Simulation summary

Q: What does r2SCAN+rVV10 with HSE06 band edges give for cubic CaTe (100) on monoclinic Ga₂S₃ (010)?
A: The valence offset (film less substrate) is 1.77 eV and the conduction offset (film less substrate) is 0.82 eV.

Q: What does GW (G₀W₀@HSE06) give for Cu₃AsO₄ in P4̄3m, No. 215?
A: The calculated least direct gap is 1.58 eV.

Q: What does r2SCAN give for Al₂MnAsO₈ in Cmmm, No. 65?
A: The spin wave stiffness is 107 meV Å² and the exchange stiffness is 0.92 pJ/m.

Task: estimate the r2SCAN result for Ga₂V₅Ti in P4̄m2, No. 115.
Answer: Curie Weiss temperature -90 K

Q: What does r2SCAN+rVV10 give for Pm-3m ThRh3(100) on Fm-3m TaN(100) (remark: the work of separation and contact potential missed their lab checks)?
A: The work of separation is 3.44 J/m².

Q: What does r2SCAN+rVV10 give for Sn₅CaTe₆ in C2/m, No. 12?
A: The rms displacement along one axis at 0 K (Ca) is 0.056 Å, the rms displacement along one axis at 0 K (Sn) is 0.049 Å and the rms displacement along one axis at 0 K (Te) is 0.042 Å.

Q: What does r2SCAN give for IrHfAcO₆ in P312, No. 149?
A: The field gradient Vzz (Ir) is 21.7 ×10²¹ V/m², the field gradient's asymmetry (Ir) is 0.08, the quadrupole coupling size (Ir) is 429 MHz and the highest NQR line (Ir) is 215 MHz.

Task: estimate the HSE06 + spin-orbit coupling result for Al₂Ba₃P₄ in Pnma, No. 62.
Answer: undoped Seebeck coefficient with scattering by density of states (900 K) -268 μV/K

Q: What does r2SCAN with HSE06 band edges give for NiB on top of β-Ga₂O₃ (2̄01) (remark: this method failed its lab check)?
A: The electron barrier is 0.25 eV and the hole barrier is 3.94 eV.

Q: What does HSE06 + spin-orbit coupling give for electrons in Bi2B8O15 in P-1 (remark: The electrons are so heavy that they may hop rather than move in bands, which the calculation assumes)?
A: The highest power factor over relaxation time (300 K) is 1.8 ×10¹⁰ W/(m K² s), the highest power factor over relaxation time (600 K) is 2.8 ×10¹⁰ W/(m K² s) and the highest power factor over relaxation time (900 K) is 3.5 ×10¹⁰ W/(m K² s).

Q: What does r2SCAN+rVV10 with HSE06 band edges give for a barium vacancy defect in SnZnBaS₄ in Fdd2, No. 43 (site 8a at 0 0 0.5) (remark: further charges may be stable)?
A: The transition level above valence band (+4/+2) is 0.34 eV, the transition level below conduction band (+4/+2) is 3.07 eV, the transition level above valence band (+2/0) is 0.40 eV and the transition level below conduction band (+2/0) is 3.01 eV.

Task: estimate the r2SCAN+rVV10 result for IrAg₂NaCl₈ in P2/m, No. 10.
Answer: sizes of spin moments (with spin-orbit coupling, Ir) 0.07 μB